When AlCu(101) [No. 123] (10.7 Å film) is calculated with PBEsol, the surface energy is 0.81 J/m².
We ran vdW-DF-C09 on an atomically thin sheet of Hf2ZrS6 [No. 12] (2 layers) and found that its ionization potential is 6.25 eV.
We ran PBEsol on ZrTi2NbN4(11-20) [No. 160] (7.7 Å film) and found that its mean distance to the nearest neighbour is 2.048 Å, its distance between the film's outermost nuclei is 6.245 Å and its shortest distance between two atoms is 1.945 Å.
We ran HSE06@PBE on 3C-silicon carbide(110) (7.7 Å film, hydrogen-capped) and found that its ionization potential is 5.71 eV.